Simulation summary

crystal	system	functional	remark	ETS(covered) − ETS(clean), both relative to the gas phase [eV]
dissociation of Mo(N(CH₃)₂)4* into Mo(CH₃NCH₂)(N(CH₃)₂)3* and H* on Mo(110) with 11.4 preadsorbed O atoms per nm²	cell cross-section 1.75 nm^2	r²SCAN+rVV10//rev-vdW-DF2	the same calculation in rev-vdW-DF2 missed its lab check on clean surfaces' barriers; the layer has a lower arrangement that the search missed; it binds differently on the clean surface	2.18